* rhombohedral Bi2ScFeO6 (R3, rhombohedral), superlattice period 1 + 1: HSE06 magnetization M 0.5 μB/atom
* monoclinic CeYCu2Zn2P4 (Pm, monoclinic), superlattice period 1 + 1: PBE magnetization M 0.1 μB/atom
* FeRuCo3Ni3 (P-4m2), 1 + 1 superlattice: r²SCAN+rVV10 magnetization M 1.5 μB/atom
* orthorhombic Fe2Pt3PdNi2 (Pmm2, orthorhombic): PBEsol magnetization M 1.2 μB/atom
* orthorhombic Ti2Cr2CN3 (Cmm2, orthorhombic), superlattice period 2 + 2: LDA magnetization M 0.5 μB/atom
* MnBi2Te4, 2D sheet, bilayer, 0° twist, Te atop Bi: LDA magnetization M 0.7 μB/atom
* VS2, 2D sheet, double layer, 180° relative rotation, S facing a hollow of the other layer: rSCAN magnetization M 0.3 μB/atom
* Sc2TaNbRu2Fe2 (P4mm), 1 + 1 superlattice: r2SCAN magnetization M 0.1 μB/atom